Simulation summary

BaNNbO2 (P4mm) by PBEsol+DMFT => largest persistent d-electron local moment in the paramagnet 0.000 Bohr magnetons, max. d-shell μ_inst 1.461 Bohr magnetons
AsNb2P (R3m), at the lattice parameters of Hf2AsP by PBEsol+DMFT => largest persistent d-electron local moment in the paramagnet 0.214 Bohr magnetons, max. d-shell μ_inst 1.759 Bohr magnetons, mass enhancement factor 1.137
NbRh (P4/mmm), -0.8% biaxial strain in the (100) plane by PBEsol+DMFT => largest persistent d-electron local moment in the paramagnet 0.127 Bohr magnetons, max. d-shell μ_inst 1.728 Bohr magnetons, mass enhancement factor 1.126
intermetallic YCo2Zn (R3m) by PBEsol+DMFT => largest persistent d-electron local moment in the paramagnet 0.519 Bohr magnetons, max. d-shell μ_inst 1.473 Bohr magnetons, mass enhancement factor 1.792
intermetallic Ti4Rh (R-3m) by PBEsol+DMFT => largest persistent d-electron local moment in the paramagnet 0.169 Bohr magnetons, max. d-shell μ_inst 1.677 Bohr magnetons, mass enhancement factor 1.204
intermetallic Rh4NiAu (P4/mmm) by PBEsol+DMFT => largest persistent d-electron local moment in the paramagnet 0.235 Bohr magnetons, max. d-shell μ_inst 1.312 Bohr magnetons, mass enhancement factor 1.367
CaRhN (calcium rhodium nitride) (P42/mmc) by PBEsol+DMFT => largest persistent d-electron local moment in the paramagnet 0.089 Bohr magnetons, max. d-shell μ_inst 1.233 Bohr magnetons, mass enhancement factor 1.124
intermetallic NiPt5Fe2 (I4/mmm), biaxial ε∥ = -1.2%, (001) plane by PBEsol+DMFT => largest persistent d-electron local moment in the paramagnet 2.846 Bohr magnetons, max. d-shell μ_inst 2.999 Bohr magnetons
intermetallic Ti2CoAl2 (I4mm) by PBEsol+DMFT => largest persistent d-electron local moment in the paramagnet 0.296 Bohr magnetons, max. d-shell μ_inst 1.664 Bohr magnetons, mass enhancement factor 1.345
triiron aluminide (Fm-3m) by PBEsol+DMFT => largest persistent d-electron local moment in the paramagnet 2.297 Bohr magnetons, max. d-shell μ_inst 2.598 Bohr magnetons
MnPtH6 (manganese platinum hydride) (R-3) by PBEsol+DMFT => largest persistent d-electron local moment in the paramagnet 4.771 Bohr magnetons, max. d-shell μ_inst 4.796 Bohr magnetons
CoTaO3 (cobalt tantalum oxide) (R-3) by PBEsol+DMFT => largest persistent d-electron local moment in the paramagnet 1.920 Bohr magnetons, max. d-shell μ_inst 1.982 Bohr magnetons
IMnO2Sb (P21/m), at the lattice parameters of CdSbO2I by PBEsol+DMFT => largest persistent d-electron local moment in the paramagnet 4.871 Bohr magnetons, max. d-shell μ_inst 4.884 Bohr magnetons
Rh3Ir (Pm-3m) by PBEsol+DMFT => largest persistent d-electron local moment in the paramagnet 0.114 Bohr magnetons, max. d-shell μ_inst 1.308 Bohr magnetons, mass enhancement factor 1.148
C2MgMnO6 (R-3), biaxial ε∥ = -1%, (10-10) plane by PBEsol+DMFT => largest persistent d-electron local moment in the paramagnet 4.869 Bohr magnetons, max. d-shell μ_inst 4.882 Bohr magnetons
intermetallic NiSn (P63/mmc), at the lattice parameters of AuSn by PBEsol+DMFT => largest persistent d-electron local moment in the paramagnet 0.144 Bohr magnetons, max. d-shell μ_inst 1.011 Bohr magnetons, mass enhancement factor 1.574
C2N2VZr3 (R-3m) by PBEsol+DMFT (remark: not the ground state) => largest persistent d-electron local moment in the paramagnet 1.760 Bohr magnetons, max. d-shell μ_inst 2.279 Bohr magnetons, mass enhancement factor 3.509
LiRuF6 (lithium ruthenium fluoride) (P312), biaxial ε∥ = +1%, (11-20) plane by PBEsol+DMFT => largest persistent d-electron local moment in the paramagnet 2.599 Bohr magnetons, max. d-shell μ_inst 2.830 Bohr magnetons
intermetallic Fe2Ni2In (R-3m) by PBEsol+DMFT => largest persistent d-electron local moment in the paramagnet 2.423 Bohr magnetons, max. d-shell μ_inst 2.671 Bohr magnetons
rock-salt VC (Fm-3m), +3.38% shear strain between [110] and [001] by PBEsol+DMFT => largest persistent d-electron local moment in the paramagnet 0.130 Bohr magnetons, max. d-shell μ_inst 1.720 Bohr magnetons, mass enhancement factor 1.175
Sc2Ru3Pt (R-3m) by PBEsol+DMFT => largest persistent d-electron local moment in the paramagnet 0.132 Bohr magnetons, max. d-shell μ_inst 1.548 Bohr magnetons, mass enhancement factor 1.192
RhAu2Zn4 (I4/mmm) by PBEsol+DMFT => largest persistent d-electron local moment in the paramagnet 0.032 Bohr magnetons, max. d-shell μ_inst 1.056 Bohr magnetons, mass enhancement factor 1.030
L12 titanium trialuminide, [110], [001] shear strain component = +4.5% by PBEsol+DMFT => largest persistent d-electron local moment in the paramagnet 0.158 Bohr magnetons, max. d-shell μ_inst 1.656 Bohr magnetons, mass enhancement factor 1.129
MgFe2O3 (Immm) by PBEsol+DMFT => largest persistent d-electron local moment in the paramagnet 3.845 Bohr magnetons, max. d-shell μ_inst 3.865 Bohr magnetons
1T-manganese diselenide, (0001)-plane biaxial strain: +2.25%, cell clamped out of plane by PBEsol+DMFT => largest persistent d-electron local moment in the paramagnet 3.206 Bohr magnetons, max. d-shell μ_inst 3.432 Bohr magnetons
NaScRuH6 (sodium scandium ruthenium hydride) (F-43m) by PBEsol+DMFT => largest persistent d-electron local moment in the paramagnet 0.056 Bohr magnetons, max. d-shell μ_inst 1.294 Bohr magnetons
LiCaCoH6 (F-43m) by PBEsol+DMFT => largest persistent d-electron local moment in the paramagnet 0.013 Bohr magnetons, max. d-shell μ_inst 1.183 Bohr magnetons
NbN (I41md), +2.4% biaxial strain in the (001) plane by PBEsol+DMFT => largest persistent d-electron local moment in the paramagnet 0.000 Bohr magnetons, max. d-shell μ_inst 1.576 Bohr magnetons
NiGeF6 (R-3) by PBEsol+DMFT => largest persistent d-electron local moment in the paramagnet 1.928 Bohr magnetons, max. d-shell μ_inst 1.947 Bohr magnetons
LaCo2SiGe (I4mm) by PBEsol+DMFT => largest persistent d-electron local moment in the paramagnet 0.229 Bohr magnetons, max. d-shell μ_inst 1.416 Bohr magnetons, mass enhancement factor 1.329
PdNiP (palladium nickel phosphide) (P-62m) by PBEsol+DMFT => largest persistent d-electron local moment in the paramagnet 0.059 Bohr magnetons, max. d-shell μ_inst 0.991 Bohr magnetons, mass enhancement factor 1.165
intermetallic V2MoAl (Immm) by PBEsol+DMFT => largest persistent d-electron local moment in the paramagnet 0.455 Bohr magnetons, max. d-shell μ_inst 1.936 Bohr magnetons, mass enhancement factor 1.417